Calculated properties

With DFT-PBEsol, we obtain for NaBiZr$_2$O$_6$ (#146) a Debye temperature (elastic) of 436.2 K. With DFT-PBEsol, we obtain for Ni$_2$CuIn (#119) a Debye temperature (elastic) of 328.0 K. With DFT-PBEsol, we obtain for PtPd$_2$ (#139) a Debye temperature (elastic) of 274.7 K. With DFT-HSE06, we obtain for MoPt$_2$Zn (#123) a Debye temperature (elastic) of 364.8 K. With PET-OMAD-S (machine-learned potential), we obtain for In$_3$GaAl$_2$P$_6$ (#25) a Debye temperature (elastic) of 343.0 K. Calculations on GeAs$_4$STe$_6$ (#164) with rVV10 yield a Debye temperature (elastic) of 227.8 K. With DFT-PBEsol, we obtain for RuNiZnGa (#216) a Debye temperature (elastic) of 412.6 K. With vdW-DF3-opt1, we obtain for MgY$_2$Ag (#123) a Debye temperature (elastic) of 267.1 K. With DFT-PBEsol, we obtain for LaLuCo$_2$Si$_2$ (#74) a Debye temperature (elastic) of 271.2 K. With DFT-r2SCAN, we obtain for Pd$_2$CuIn (#123) a Debye temperature (elastic) of 316.9 K. With DFT-r2SCAN, we obtain for Ac$_4$N$_2$Se$_2$O (#8) a Debye temperature (elastic) of 193.2 K. Calculations on Sn$_4$CdPbS$_2$Te$_4$ (#8) with DFT-PBEsol yield a Debye temperature (elastic) of 197.4 K. Calculations on Cd5OSe4 (I-4m2) with DFT (LDA) yield a Debye temperature (elastic) of 179.1 K. Calculations on GaSiO$_3$ (#162) with BEEF-vdW yield a Debye temperature (elastic) of 621.6 K. With DFT-PBEsol, we obtain for AuCuAl$_2$Se$_4$ (#82) a Debye temperature (elastic) of 230.0 K. With DFT-PBEsol, we obtain for Mg$_2$PbSe$_4$ (#121) a Debye temperature (elastic) of 161.7 K.